We ran PBEsol on r2SCAN geometries on O on N's site (4.2 Å into the electrode from the electrode's outer plane; nearest its centre are O at 0.0 Å, Ti at 2.2 Å and Ti at 2.2 Å) in a stack of monoclinic HfO2(010) between TiN(001) electrodes (remark: atoms' shifts narrowly missed their lab check; one small model of the interface; the stack has a lower, rebuilt form) and found that its defect-induced Ti 2p core-level binding energy shift (initial-state approximation, mean of 6 atoms at 2.2 Å from the defect centre) is 0.01 eV, its defect-induced N 1s core-level binding energy shift (initial-state approximation, mean of 2 atoms at 2.9 Å from the defect centre) is 0.01 eV and its defect-induced N 1s core-level binding energy shift (initial-state approximation, mean of 8 atoms at 3.0 Å from the defect centre) is 0.05 eV.